Calculations on AlB2-type NbB2 with GGA-PBEsol (remark: without LO-TO splitting) yield a maximum zone-center phonon frequency (no LO-TO splitting) of 816 1/cm.

With LDA, we obtain for V2B3 [Cmcm] (+3% uniaxial strain along [100], other dimensions held) an electronic DOS in a window of about ±0.2 eV centered on the Fermi energy of 0.423 states/eV per atom.

With PET-MAD-S 1.6 (machine-learned potential), we obtain for L12 Ag3In (remark: without LO-TO splitting) a maximum zone-center phonon frequency (no LO-TO splitting) of 145 1/cm.

Calculations on trigonal NiCu3Ag2 [No. 164] (+1% [0001] uniaxial strain) with PET-OMAD-S (machine-learned potential) (remark: without LO-TO splitting) yield a maximum zone-center phonon frequency (no LO-TO splitting) of 266 1/cm.